DFT results

| Compound | Space group | Case | Method | Remark | Result |
|---|---|---|---|---|---|
| Hf$_{3}$SnO$_{8}$ | P3m1 | biaxial ε$_{∥}$ = +1.5%, (0001) plane | DFT-LDA | - | E$_{strained}$ − E$_{unstrained}$ 3.388 meV atom⁻¹; mean in-plane stress (negative in compression) 1.344 GPa |
| Nb$_{4}$Ta$_{3}$N$_{7}$ | I4/mmm | biaxial ε$_{∥}$ = -1%, (001) plane | MACE-MPA-0 (machine-learned potential) | - | E$_{strained}$ − E$_{unstrained}$ 3.254 meV atom⁻¹; mean in-plane stress (negative in compression) -4.846 GPa |
| ordered Hf$_{0.4}$Ti$_{0.6}$C | R-3m | biaxial ε$_{∥}$ = +1%, (0001) plane | PET-MAD-S 1.6 (machine-learned potential) | - | E$_{strained}$ − E$_{unstrained}$ 3.621 meV atom⁻¹; mean in-plane stress (negative in compression) 5.155 GPa |
| wolframite WNiO$_{4}$ | - | uniaxial strain ∥ [100]: +1% | SevenNet-l3i5 (machine-learned potential) | not the ground state | E$_{strained}$ − E$_{unstrained}$ 0.443 meV atom⁻¹; axial stress under uniaxial loading (tensile positive) 1.270 GPa |
| Ga$_{3}$In$_{4}$P$_{6}$As | Cm | shear strain of +3.38% between the [010] and [100] directions | DFT (PBEsol) | - | E$_{strained}$ − E$_{unstrained}$ 4.023 meV atom⁻¹; τ$_{shear}$ 1.631 GPa |
| Ni$_{3}$CoGe$_{2}$Si$_{2}$ | Pmm2 | uniaxial strain ∥ [010]: -3.6% | r2SCAN meta-GGA | doubtful: the k-mesh, or the interpolation on it, may be too coarse | E$_{strained}$ − E$_{unstrained}$ 0.237 meV atom⁻¹ |
| quartz (SiO$_{2}$) | P3$_{2}$21 | biaxial ε$_{∥}$ = +1.2%, (0001) plane | DFT (PBE) | - | E$_{strained}$ − E$_{unstrained}$ 0.572 meV atom⁻¹; mean in-plane stress (negative in compression) 0.951 GPa |
| fluorite-type CoSi$_{2}$ | Fm-3m | biaxial ε$_{∥}$ = -0.8%, (001) plane | GFN1-xTB (tight binding) | - | E$_{strained}$ − E$_{unstrained}$ 0.888 meV atom⁻¹; mean in-plane stress (negative in compression) -1.247 GPa |
| TiZrPb$_{2}$O$_{6}$ | Pmm2 | biaxial ε$_{∥}$ = -1%, (100) plane | MACE-MPA-0 (machine-learned potential) | doubtful: it relaxed to a cell whose proportions differ from the given one's by over 8% | E$_{strained}$ − E$_{unstrained}$ 1.077 meV atom⁻¹; mean in-plane stress (negative in compression) -1.198 GPa |
| ordered Ge$_{0.125}$Si$_{0.875}$ | P-43m | biaxial ε$_{∥}$ = -2.4%, (001) plane | PET-MAD-S 1.6 (machine-learned potential) | - | E$_{strained}$ − E$_{unstrained}$ 10.96 meV atom⁻¹; mean in-plane stress (negative in compression) -3.716 GPa |
| TiOHCl | Pmm2 | +1.6% (001) biaxial strain, out-of-plane dimension fixed | MACE-MPA-0 (machine-learned potential) | - | E$_{strained}$ − E$_{unstrained}$ 2.339 meV atom⁻¹; mean in-plane stress (negative in compression) 1.736 GPa |
| GeScSbSe$_{4}$ | I-4m2 | +2.4% axial strain along [001] at fixed cross-section | r2SCAN meta-GGA | - | E$_{strained}$ − E$_{unstrained}$ 4.989 meV atom⁻¹; axial stress under uniaxial loading (tensile positive) 2.539 GPa |